SCAN+rVV10 run on Be3Cd3SeTe5 [P3m1], on the lattice of Be3Zn3SeTe5 finished: directional harmonic mean hole mass ⟨1/m_h*⟩⁻¹ = 0.389 m0
r2SCANh run on arsenious oxide [R3m], -3% uniaxial strain along [1-100], other dimensions held finished: calculated energy gap = 4.45 eV; vs lab value: unstrained As2O3 (phase not stated): band gap 4.0 eV